DFT results

At the DFT (PBEsol) level, Mg4Sn3 (Immm) shows a density of states within about 0.4 eV of the Fermi level of 0.408 states/eV per atom. According to BEEF-vdW, the (100) surface of BaMgAu2Ga (I-4m2) (4.4 Å film) (remark: doubtful: it includes the strain energy of another functional's geometry) has a surface energy of 0.72 J/m2. At the r2SCAN meta-GGA level, Cl substituting for S (4-fold site) in BaCo2S3 (Cmcm) (1 in 12) shows a largest spin moment on one atom of 2.046 μB. According to DFT-LDA, a nanosheet of CuC4N2H4Cl2 (C2/m) (N = 3 layers) has a largest spin moment on one atom of 0.469 μB.